amorphous In-Ga-O with In:Ga = 2:1, O atom (bonded to 2 In and 1 Ga; 2.52 Å from the defect) at interstitial H (charge +1; as a hydroxyl; nearest metals Ga at 2.6 Å, In at 2.7 Å, In at 2.8 Å, In at 2.8 Å and Ga at 3.1 Å)
functional: r2SCAN
remark: such values missed their lab check; a learned potential made the glass
¹⁷O quadrupole coupling constant (C_Q): 5.13 MHz
EFG asymmetry parameter η: 0.33

monoclinic HfO2, defect pair of a S-on-O substitution and a S-on-O substitution (S_O–S_O), charge -1, spin 1/2, on the O site with 3 Hf at a mean 2.08 Å and the O site with 3 Hf at a mean 2.08 Å, about C1 symmetry, nucleus: Hf with 5 O at 2.08 to 2.38 Å and 2 S at 2.41 to 2.45 Å, with the most spin
functional: r²SCAN on HSE06 geometries
Voronoi spin population of the atom: 0.263 electrons

4H-SiC (space group P6_3mc), defect pair of a Mg-on-Si substitution and a vanadium-on-Si substitution, 4H polytype, charge -2, spin 1/2, on the quasi-cubic site of Si and the quasi-cubic site of Si, about C1 symmetry, nucleus: V with 4 C at 1.85 to 2.01 Å, part of the defect and with the most spin
functional: DD-PBE0 on HSE06 geometries
remark: not checked against measurements
⁵¹V quadrupolar coupling constant: -4.26 MHz

F/W(100) with 5.0 F atoms nm⁻² adsorbed on the originally clean surface, reaction HF(g) → F(surface) + 1/2 H2(g), surface unit cell of 0.80 nm²
functional: r²SCAN+rVV10
remark: this method missed its lab check; r2SCAN+rVV10's magnetism here may be an artefact
average reaction energy from zero to this coverage: -1.97 eV

fluorinated wurtzite ZnO(10-10), with 11.9 F per nm², surface Zn atom (bonded to 2 F and 2 O, and to F of the adsorbate; 1.3 Å below the adsorbate-free surface's top heavy atom) beside reacted XeF2 (split into FXe (on O) and F (on Zn)), coverage 0.75 per nm²
functional: HSE06 ΔSCF on r²SCAN+rVV10 geometries
remark: its lab check passed, but had no case like this; the surface is metastable, as it has a lower form; other products may be lower
Zn 2p3/2 binding energy shift relative to the substrate peak: 0.73 eV

NH2- and NH-containing a-Si3N4 in a rearranged atomic configuration, one impact of a neutral 25 eV Ne atom, incidence ⊥ surface, N 1.12 Å off the incident axis at depth 4.2 Å, Si 0.41 Å off it at depth 5.2 Å, slab T = 0 K, depth from the top host atom (+ below, − above)
functional: r²SCAN molecular dynamics
remark: one trajectory, not a mean; a learned potential made the glass
ΔPE at 147.4 fs: 7.15 eV
ΔPE at 187.9 fs: 5.89 eV
ΔPE at 228.4 fs: 5.87 eV

gas-phase conversion of AlH(CH3)2 to AlH2(CH3) via protonolysis by H2 with release of CH4
functional: transition-state theory with Eckart tunneling on r²SCAN-D4//ωB97X-D3(BJ)
remark: the same calculation in ωB97M-V missed its lab check on rates
log₁₀ of the rate coefficient in cm³ molecule⁻¹ s⁻¹ at 100 °C in the high-pressure limit: -24.6
log₁₀ of the rate coefficient in cm³ molecule⁻¹ s⁻¹ at 200 °C in the high-pressure limit: -22.0
log₁₀ of the rate coefficient in cm³ molecule⁻¹ s⁻¹ at 300 °C in the high-pressure limit: -20.3
log₁₀ of the rate coefficient in cm³ molecule⁻¹ s⁻¹ at 400 °C in the high-pressure limit: -19.1

zero-bias MIM junction of FE Hf0.5Zr0.5O2(111) (Pca2_1) with Ru(0001) on both sides, 6 cation planes thick, ordered alloy, hcp Ru strained to fit the film, abrupt single-domain model, polarization counted from cubic fluorite, with Mo in place of all the outermost cations and 1 O added for each outermost cation at its top interface, at the bottom electrode
functional: PBEsol on r²SCAN+rVV10 geometries
remark: the same calculation in r2SCAN+rVV10 missed its lab check; rough, as the potential in the film isn't linear; includes any change in the interface's bonding
switching-induced shift of the electron injection barrier (P away from minus toward the electrode): -0.11 eV

the reaction Rh(C2H4)2(acac)* → Rh(CH3C(O)CHC(CH2)O)(C2H4)2* + H* on Rh(111) precovered with 11.4 Al per nm², 1.57 nm² cell, acac: acetylacetonate
functional: RPBE//rev-vdW-DF2
remark: the layer has a lower arrangement that the search missed; the barrier may be far too high, as the path may not begin at the reactant's lowest pose; the surface itself rearranges; the search may have missed a lower arrangement of the layer
apparent activation energy relative to the gas-phase reactant: -0.47 eV

reactant complex of the gas-phase abstraction Ta((CH3)3CN)(N(CH3)2)3 + OH → Ta(CH3C(CH2)(CH3)N)(N(CH3)2)3 + H2O, doublet spin state
functional: PW6B95-D3(BJ)//ωB97X-D3(BJ)
remark: not checked against measurements
enthalpy at 298 K with respect to the infinitely separated reactants: -216.0 kJ/mol

AlN with 6.25% cation-site Zr doping compensated by 2.08% cation-site vacancies in the layered-hexagonal (h-BN-type) phase, layers held planar, wz (0001) in-plane lattice, ε_∥ = +3%, 1 SQS, Al44Zr3N48
functional: HSE06 on r²SCAN+rVV10 geometries
remark: not checked against measurements
energy of the highest occupied state measured from the wurtzite film's, with the anions as the common reference: 0.17 eV
CBM relative to the wurtzite film's CBM (anion-aligned): 0.14 eV

In substituting for Si near the a-SiO2/a-InGaZnO4 interface, within a-SiO2, 0.2 Å beyond interface 1, first shell of 4 O
functional: HSE06
remark: one site in one model; this method missed its lab check
(0/-1) charge transition level above the VBM of amorphous InGaZnO4: 1.12 eV
(0/-1) charge transition level below the CBM of amorphous InGaZnO4: 1.51 eV
(0/-1) charge transition level above the VBM of amorphous SiO2: 1.51 eV
(0/-1) charge transition level below the CBM of amorphous SiO2: 5.96 eV

cubic BAs, He_i diffusion, path: the lowest for long-range travel, charge 0
functional: PBEsol
remark: not checked against measurements
lowest eigenvalue of the saddle-point elastic dipole tensor relative to the orientation-averaged ground state (positive for lattice expansion): -4.4 eV
middle principal value of the elastic dipole difference between the transition state and the orientational average of the ground state, positive for expansion: 5.2 eV
max. principal value of the migration dipole tensor, transition state minus orientational average of the ground state (> 0 for expansion): 5.2 eV

one Br atom on free-standing graphene with a divacancy whose 4 rim atoms are replaced by N and O in turn, where it lands
functional: r²SCAN+rVV10
distance from the midplane of the sheet: 2.54 Å
Bader charge on Br: -0.41 e
local magnetic moment of Br (PAW sphere): 0.08 μ_B
distance from the guest Br to the nearest C atom in the sheet: 2.38 Å
largest sheet-atom displacement: 0.27 Å
total m_spin: 1 μ_B

MgZn7Se8 (space group F-43m), Ta on Zn's site, an ordered alloy, on the 4b site with 4 Se neighbours at a mean 2.47 Å
functional: HSE06
full width at half maximum of the emission band at 300 K for electron capture at charge +2: 0.30 eV

Zn_i in amorphous Ga2O3, Fermi level in the centre of the gap
functional: PBEsol on r²SCAN geometries
remark: not checked against measurements; a learned potential made the glass
charge state with the lowest formation energy: 2 e